{"compound": "amorphous HfO₂ film surface with an areal OH density of 6.7/nm²", "system": "reaction HfI4 → HfI4* (between the inhibitors) at a full inhibitor layer of (dimethylamino)trimethylsilane (bound by SiMe3(NMe2) + H* → SiC3H9* + C2H7N; 2.5 per nm²), less one molecule per cell,, 1.19 nm² cell", "method": "HSE06-D3(BJ)//r2SCAN+rVV10", "remark": "not checked against measurements; one patch of a glass that a learned potential made", "reaction energy (from the separated reactants to the adsorbed products) [eV]": -2.76}
{"compound": "CH₃CH₂CH₂CH₂* → CH₃CH₂CH₂CH* + H* on the Ni/Si-terminated NiSi(010) surface (lattice parameters b < a < c)", "method": "rev-vdW-DF2", "remark": "not checked against measurements", "reaction energy (each species adsorbed separately) [eV]": -0.03}
{"compound": "the reaction CH2CH* + O* → CH2C* + OH* on Rh(211)", "method": "rev-vdW-DF2", "remark": "not checked against measurements", "reaction energy (each species adsorbed separately) [eV]": -0.52}
{"compound": "amorphous SiO₂ with Si-bound CH₃ groups at an areal density of 4.1 nm⁻²", "system": "reaction Ru(tmm)(CO)3 → RuC7H6O3(CH3)* (in which the surface's Si-C bond parts, with what it took from the surface in brackets; Ru(tmm)(CO)3 = tricarbonyl(trimethylenemethane)ruthenium), 1.45 nm² cell", "method": "optB88-vdW//r2SCAN+rVV10", "remark": "not checked against measurements; may include the release of crowding strain; one patch of a glass that a learned potential made; the slab may have a lower form", "reaction energy (from the separated reactants to the adsorbed products) [eV]": -0.08}
{"compound": "Ru(0001) (clean surface)", "system": "reaction Ru(tmm)(CO)3 → C7H5O3Ru* + H* (by C-H scission; Ru(tmm)(CO)3 = tricarbonyl(trimethylenemethane)ruthenium) at a full inhibitor layer of butanethiol (bound by BuSH → C4H9S* + ½ H2; 5.7 per nm²), less one molecule per cell,, 1.57 nm² cell", "method": "r2SCAN+rVV10", "remark": "not checked against measurements", "reaction energy (from the separated reactants to the adsorbed products) [eV]": -0.26}
{"compound": "the reaction cyclo[CCCCHCHCH]* → CCHCHCHCC* on Mo(321)", "method": "RPBE//rev-vdW-DF2", "remark": "not checked against measurements", "reaction energy (each species adsorbed separately) [eV]": -0.90}
{"compound": "AlHI_ad → AlH_ad + I_ad on Al-terminated γ-TiAl (110)", "method": "RPBE//rev-vdW-DF2", "remark": "this method puts whole depositions too far uphill", "reaction energy (each species adsorbed separately) [eV]": 0.16}
{"compound": "fragmentation of surface-bound Mo(HI)(NH)I₃ into surface-bound Mo(NH)I₃ and HI on the (001) face of beta-Mo₂N terminated by molybdenum and nitrogen", "method": "r2SCAN+rVV10//rev-vdW-DF2", "remark": "this method puts whole depositions too far uphill; the program warned about an electronic state", "reaction energy (each species adsorbed separately) [eV]": -0.40}
{"compound": "Si(100)-(2×1), with one H on each dimer atom", "system": "reaction Si-H* + MoO2Br2 → Si-(MoO2Br2·H)*, 1.18 nm² cell", "method": "optB88-vdW//r2SCAN+rVV10", "remark": "not checked against measurements", "reaction energy (from the separated reactants to the adsorbed products) [eV]": -0.73}
{"compound": "cyclo[CH₂CH₂CH₂CH₂CH₂](ads) → cyclo[CH₂CH₂CH₂CH₂CH](ads) + H(ads) on the mixed Ru/Si-terminated (110) surface of CsCl-structured RuSi", "method": "RPBE//rev-vdW-DF2", "remark": "not checked against measurements", "reaction energy (each species adsorbed separately) [eV]": 0.79}
{"compound": "Al(C₂H₅)_ads + H_ads → Al_ads + C₂H₆_ads on aluminum-terminated RuAl(100)", "method": "rev-vdW-DF2", "remark": "this method puts whole depositions too far uphill", "reaction energy (each species adsorbed separately) [eV]": -0.28}
{"compound": "amorphous TiO2 with 4.1 OH per nm²", "system": "reaction O-H* + HfCp2Cl2 → O-Hf(C5H5)2Cl* + HCl (HfCp2Cl2 = dichlorobis(cyclopentadienyl)hafnium), 1.46 nm² cell", "method": "ωB97M-V//r2SCAN+rVV10", "remark": "not checked against measurements; one patch of a glass that a learned potential made", "reaction energy (from the separated reactants to the adsorbed products) [eV]": -1.05, "reaction energy (from the separated reactants to the separated products) [eV]": -0.46, "reaction energy (from the separated reactants to the separated products, with the surface annealed) [eV]": -0.65, "desorption energy of the gaseous product [eV]": 0.58}
{"compound": "amorphous Ta2O5 with 4.7 OH per nm²", "system": "reaction O-H* + Ru(EtCp)(NC4H4) → O-Ru(NC4H4)* + EtCpH (Ru(EtCp)(NC4H4) = (ethylcyclopentadienyl)(pyrrolyl)ruthenium), 1.27 nm² cell", "method": "rev-vdW-DF2//r2SCAN+rVV10", "remark": "not checked against measurements; one patch of a glass that a learned potential made; the slab has a lower form", "reaction energy (from the separated reactants to the adsorbed products) [eV]": -0.28, "reaction energy (from the separated reactants to the separated products) [eV]": 1.19, "desorption energy of the gaseous product [eV]": 1.47}
{"compound": "reaction NiO(Cp)* → NiO* + (Cp)* on Ni(111)", "method": "RPBE//rev-vdW-DF2", "remark": "this method puts whole depositions too far uphill", "reaction energy (each species adsorbed separately) [eV]": 0.27}
{"compound": "amorphous Al₂O₃ film surface with an areal OH density of 7.2/nm²", "system": "reaction [C6H6N]* + GaMe3 → Me* + [C6H6N]GaMe2 (GaMe3 = trimethylgallium) at a full inhibitor layer of aniline (bound by aniline + OH* → C6H6N* + H2O; 4.5 per nm²), less one molecule per cell,, 1.11 nm² cell", "method": "rev-vdW-DF2//r2SCAN+rVV10", "remark": "not checked against measurements; one patch of a glass that a learned potential made; the slab has a lower form", "reaction energy (from the separated reactants to the adsorbed products) [eV]": 0.42, "reaction energy (from the separated reactants to the separated products) [eV]": 0.58}
{"compound": "Ti(NH)Cl₃* → TiNCl₃* + H* on N/Ti-terminated TiN(100)", "method": "optB88-vdW//rev-vdW-DF2", "remark": "this method puts whole depositions too far uphill", "reaction energy (each species adsorbed separately) [eV]": 0.92}